Simulation summary

crystal  system  functional  remark  result
the reaction cyclo[CCHCH2CHCHCHCHCH]* + O* → cyclo[CCCH2CHCHCHCHCH]* + OH* on Cu(111)  -  r2SCAN+rVV10//rev-vdW-DF2  not checked against measurements  reaction energy at infinite separation of the adsorbed species -0.32 eV
α-cristobalite SiO2(101) surface with a single-silanol density of 4.9 nm⁻²  reaction O-Sn(NMe2)3* + O3 → O-Sn(NMe2)2(NMeCH2-OOOH)* (oxidant's insertion; following O-H* + Sn(NMe2)4 → O-Sn(NMe2)3* + HNMe2; the grafted Sn is bonded to one O of the surface), in-plane supercell area 1.63 nm²  rev-vdW-DF2//r2SCAN+rVV10  not checked against measurements  ΔE_rxn from the separated reactants to the product -2.18 eV; E_rxn at the most stable site found (product vs. separated reactants) -2.42 eV
the reaction Ti(NH)I2* → TiI2* + NH* on N/Ti-terminated TiN(100)  -  rev-vdW-DF2  this method puts whole depositions too far uphill  reaction energy at infinite separation of the adsorbed species 2.11 eV
Si(111), with one H on each top Si atom  etch step (*Si)2SiF2 + F(g) → (*Si)SiF3 + *Si• (F• breaking the Si-Si back bond; once the site has reacted with 1 HF), 1.15 nm² cell  r2SCAN+rVV10  not checked against measurements; the path was followed in a higher electronic state  ΔE from the separated reactants to the product -4.11 eV
reaction Ru(EtCp)(dmpd)* → Ru(CH3C(CH)CHC(CH2)CH3)(EtCp)* + H* on Ru(10-15)  dmpd: 2,4-dimethylpentadienyl  r2SCAN+rVV10//rev-vdW-DF2  this method puts whole depositions too far uphill  reaction energy at infinite separation of the adsorbed species -1.56 eV
surface step NH3* + Cl* → NH2* + HCl* on the (111) face of nickel  -  r2SCAN+rVV10//rev-vdW-DF2  not checked against measurements  reaction energy at infinite separation of the adsorbed species 1.90 eV
bare (110) face of tungsten  reaction Hf(OtBu)4 → C16H35HfO4* + H* (by C-H scission; Hf(OtBu)4 = tetrakis(tert-butoxo)hafnium) at a full inhibitor layer of acetic acid (bound by AcOH → C2H3O2* + ½ H2; 7.4 per nm²), less one molecule per cell,, in-plane cell area 1.48 nm²  rev-vdW-DF2//r2SCAN+rVV10  not checked against measurements  reaction energy with the products still adsorbed, referenced to the separated reactants 2.83 eV
surface step CH3CH2OH* + F* → CH3CH2O* + HF* on the (111) face of rhodium  -  RPBE//rev-vdW-DF2  not checked against measurements  reaction energy at infinite separation of the adsorbed species -0.15 eV
clean Si(001)-2×1, strained by +3.0% in its plane  reaction Sn (adatom) + Si (top layer) → Sn (top layer) + Si (adatom) (an adatom's exchange into the top layer), 2.51 nm² cell  rev-vdW-DF2//r2SCAN+rVV10  not checked against measurements  reaction energy ΔE 0.23 eV
surface reaction cyclo[CCHCH(O)CHCHCH](a) → CHCHCHCCHCHO(a) on the Ir(111) facet  -  r2SCAN+rVV10//rev-vdW-DF2  not checked against measurements  reaction energy at infinite separation of the adsorbed species -0.59 eV
the reaction Si2H6* → SiH3SiH2* + H* on Si-terminated CoSi2(111) precovered with 16.1 Si per nm²  1.12 nm² cell  rev-vdW-DF2  not checked against measurements  reaction energy at infinite separation of the adsorbed species -0.93 eV
bond-breaking step that turns adsorbed AlBr2Cl into adsorbed AlBr2 plus chlorine adatom on Al/Sc-terminated Al3Sc(111)  -  rev-vdW-DF2  this method puts whole depositions too far uphill  reaction energy at infinite separation of the adsorbed species -0.13 eV
amorphous Si3N4 surface with 4.3 NH2 nm⁻² and 4.3 NH nm⁻²  reaction pyrrole → NC4H4* + H* (by N-H scission, opening one of the surface's Si-N bonds), in-plane cell area 1.16 nm²  optB88-vdW//r2SCAN+rVV10  not checked against measurements; its edge-sharing tetrahedra may be unusually reactive; one patch of a glass that a learned potential made; the slab has a lower form  adsorbed-product state energy with respect to the isolated reactants (with annealing of the surface) -0.73 eV
amorphous SiO2 with one OH group per six Si atoms (Si36O75H6 model)  reaction Si-O + HCl → Si-Cl + H-O of one molecule with one Si-O bond, average of 3 typical bonds  r2SCAN+rVV10  this method missed its lab check on reaction energies; the glass is a bond-switching model; at some sites the attacked bond doesn't fully break; at some sites it includes a lasting rearrangement of the glass  energy of reaction from the separated gas molecule and glass, negative when energetically favored 0.68 eV
RuCl(CO)* dissociation to RuCl* and CO* on the Al-terminated RuAl(100) surface at a precoverage of 5.6 I nm⁻²  slab cell with a surface area of 1.07 nm²  optB88-vdW//rev-vdW-DF2  this method puts whole depositions too far uphill; the surface itself rearranges  reaction energy at infinite separation of the adsorbed species 0.99 eV
Al(CH3CH(CH2)CH3)2* + RhCl(CO)2* → Al(CH3CH(CH2)CH3)2Cl* + Rh(CO)2* on the Al/Rh-terminated RhAl(110) surface  -  RPBE//rev-vdW-DF2  this method puts whole depositions too far uphill; an adsorbate has partly split  reaction energy at infinite separation of the adsorbed species -0.66 eV
H2* → 2 H* on SiCl-precovered Mo(321) (5.4 SiCl/nm²)  slab cell with a surface area of 1.11 nm²  r2SCAN+rVV10//rev-vdW-DF2  not checked against measurements; an adsorbed state may be short-lived; it may split as it lands; the layer is metastable  reaction energy at infinite separation of the adsorbed species -1.00 eV
reaction Ti(CH3CH(CH3)O)4* → Ti(CH3CH(CH3)O)3(CH3C(CH3)O)* + H* on Si-terminated C49-TiSi2(021) (axes a < c < b)  -  r2SCAN+rVV10//rev-vdW-DF2  this method puts whole depositions too far uphill  reaction energy at infinite separation of the adsorbed species -0.42 eV
amorphous WO3 with 4.1 OH per nm² (a model of tungsten's native oxide)  reaction [C4H9S]* + MoO2Cl2 → Cl* + [C4H9S]MoO2Cl at a full inhibitor layer of butanethiol (bound by BuSH + OH* → C4H9S* + H2O; 4.1 per nm²), 1.46 nm² cell  HSE06-D3(BJ)//r2SCAN+rVV10  not checked against measurements; one patch of a glass that a learned potential made  reaction energy with the products still adsorbed, referenced to the separated reactants -0.67 eV
the reaction Cu(CH3N(CH3)CH2CH(CH2)O)* → Cu* + CH3N(CH3)CH2CH(CH2)O* on Al-terminated θ-CuAl2(001)  -  optB88-vdW//rev-vdW-DF2  this method puts whole depositions too far uphill; the surface itself rearranges  reaction energy at infinite separation of the adsorbed species -0.17 eV
hydroxylated m-ZrO2(-111) with 4.5 bridging OH/nm²  reaction O-H* + HfCl4 → O-HfCl3* + HCl at a full inhibitor layer of trimethoxy(propyl)silane (bound by Si(nPr)(OMe)3 + H* → SiC5H13O2* + CH4O; 2.3 per nm²), less one molecule per cell,, in-plane cell area 1.33 nm²  HSE06-D3(BJ)//r2SCAN+rVV10  not checked against measurements  reaction energy with the products still adsorbed, referenced to the separated reactants -2.71 eV; reaction energy between isolated reactants and isolated products -2.22 eV
otherwise H-passivated Si(001)-2×1 surface  reaction GeH3* + H* → GeH2* + H2(g) (elimination from an adsorbed fragment; the group's H leaves with the other site's H) at the two atoms of one dimer (Ge-GeH3 and Ge-H), in-plane supercell area 2.36 nm²  HSE06-D3(BJ)//r2SCAN+rVV10  not checked against measurements; the path's product lies well above the lowest  reaction energy including product desorption 2.24 eV; E_rxn, adsorbed final state, no desorption 2.13 eV; E_des of the gaseous product 0.10 eV
O-bound Ru(CO)3(TMM·H) complex from the reaction of Ru(TMM)(CO)3 (TMM = trimethylenemethane) with surface O-H on amorphous TiO2 having 4.1 OH per nm²  reaction Ru(CO)3(tmm·H)* + H2 → RuH(CO)3(tmm·H)* + H* (with that H on an atom that held the fragment, and then RuC7H8O3 leaves to the gas), in-plane cell area 1.46 nm²  rev-vdW-DF2//r2SCAN+rVV10  not checked against measurements; one patch of a glass that a learned potential made  reaction energy with the products still adsorbed, referenced to the separated reactants -0.26 eV; reaction energy between isolated reactants and isolated products 0.46 eV; product desorption energy 0.72 eV
the reaction SiBrCl* → SiBr* + Cl* on Si-terminated tetragonal MoSi2(112)  -  r2SCAN+rVV10//rev-vdW-DF2  not checked against measurements; the surface itself rearranges  reaction energy at infinite separation of the adsorbed species -0.34 eV